r2SCAN predicts that the (0 0 1) facet of CuScSe2 (C2/m, #12) has a VBM depth below vacuum of 4.84 eV.
r²SCAN+U predicts that the (1 0 0) facet of Hg2Mn3O8 (C2/m, #12) has a VBM depth below vacuum of 5.66 eV.
r²SCAN+rVV10 predicts that the (01-1) surface of Au2SnF8 (P-1) has a VBM depth below vacuum of 9.18 eV.
r2SCAN gives the (0001) facet of CaSb2Te4 (R-3m, #166) a VBM depth below vacuum of 5.32 eV.
r²SCAN+rVV10 gives the (0001) facet of BaMg5Sb4 (P-3m1, #164) a VBM depth below vacuum of 4.26 eV.
r2SCAN gives the (10-10) surface of Ga3O3N (R-3m) a VBM depth below vacuum of 7.01 eV.
r2SCAN predicts that the (1 0 2) facet of In3AlP4 (I-42m, #121) has a VBM depth below vacuum of 5.58 eV.
r2SCAN gives the (0 1 1) facet of Ba4SbCl5 (Immm, #71) a VBM depth below vacuum of 4.11 eV.